Calculated properties

hydroxylated monoclinic HfO2(001), with 7.6 bridging OH per nm², O atom (in MoO2; bonded to Mo) of the adsorbed product of the step O-H* + O-MoO2Cl* → (O)2MoO2* + HCl (earlier: MoO2Cl2 binds at O-H and loses Cl as HCl), coverage 0.95 per nm²
functional: r2SCAN ΔSCF on r2SCAN+rVV10 geometries
remark: not checked against measurements; the product may have lower forms
O 1s core-level shift (CLS) from the line of O bound to Mo in gas-phase MoO2Cl2: -2.61 eV
O 1s BE shift, initial-state part (reference: O bonded to Mo in gas-phase MoO2Cl2): -1.18 eV
final-state effect on the O 1s core-electron binding energy shift from O bonded to Mo in gaseous MoO2Cl2: -1.43 eV

hydroxylated hexagonal La2O3(0001), with 10.0 OH per nm², surface O atom (bonded to 2 La, and to Si of the adsorbate; 0.1 Å above the adsorbate-free surface's top heavy atom) beside reacted SiHCl3 (split into Cl2HSi (on O) and Cl (on La)), coverage 0.83 per nm²
functional: HSE06 ΔSCF on r2SCAN+rVV10 geometries
remark: its lab check passed, but had no case like this; one of several forms of this termination; the surface is metastable, as it has a lower form; the substrate's O line converged slowly; other products may be lower; a little less sure, as it converged slowly
O 1s binding energy shift relative to the substrate peak: 2.46 eV

amorphous In-Ga-Zn-O (In:Ga:Zn = 2:3:1), O atom (neighbours Ga at 1.84 Å (which has 4 O), Ga at 2.06 Å (5 O), In at 2.08 Å (4 O)), melt-quench model no. 7, without defects
functional: LAK ΔSCF on r2SCAN geometries
remark: not checked against measurements; a learned potential made the glass
O 1s XPS binding energy shift vs. the mean over O atoms in the defect-free film: -0.07 eV

indium zinc oxide (amorphous, 1 In per 5 Zn), O atom (neighbours Zn at 1.93 Å (which has 4 O), Zn at 1.97 Å (4 O), Zn at 1.98 Å (4 O), Zn at 2.04 Å (4 O)), melt-quench model no. 3, without defects
functional: HSE06 ΔSCF on r2SCAN geometries
remark: not checked against measurements; a learned potential made the glass
O 1s XPS binding energy shift vs. the mean over O atoms in the defect-free film: 0.15 eV